Computed values

RPBE//rev-vdW-DF2 gives bond scission in adsorbed SiH₂Cl₂ yielding SiHCl₂* + H* on the Si/Ti-terminated (131) plane of the C54 polymorph of TiSi₂ (Miller indices for a < b < c) (remark: it probably has a faster way to split) an activation barrier from the adsorbed reactant of 0.00 eV and an energy of the transition state relative to the gas-phase reactant of -0.66 eV.